According to GGA-PBEsol, Ba2CaCl6 (I4/mmm, #139) has a direction-averaged hole mass mh (harmonic mean) of 2.011 m_0.
According to GGA-PBE, K2CaC2O6 (R-3m) (-1.5% biaxial strain in the (0001) plane, other dimensions held) (remark: doubtful) has a direction-averaged hole mass mh (harmonic mean) of 2.250 m_0.
According to GLLB-SC, HgS2Se2Zn3 (Amm2, #38) (+2% biaxial strain in the (010) plane) has a direction-averaged hole mass mh (harmonic mean) of 0.279 m_0.
According to SCAN, Cu4In3AlO8 (P2/m) (remark: doubtful) has a direction-averaged hole mass mh (harmonic mean) of 3.220 m_0.
According to WC, lead titanium oxide (PbTiO3) (Pm-3m, #221) (on the lattice of PbHfO3) (remark: doubtful) has a direction-averaged hole mass mh (harmonic mean) of 1.790 m_0.
According to GGA-PBEsol, ordered AlP0.25As0.75 (Pc, #7) (on the lattice of Ga4PAs3) has a direction-averaged hole mass mh (harmonic mean) of 0.263 m_0.
According to revPBE+D3, O2SnZn (P4mm, #99) has a direction-averaged hole mass mh (harmonic mean) of 1.083 m_0.
At the r²SCAN level, Ge2O8SiSn (Immm, #71) shows a direction-averaged hole mass mh (harmonic mean) of 1.374 m_0 and a relative energy E_rel (reference: Cmmm ordering) of 10.57 meV atom⁻¹.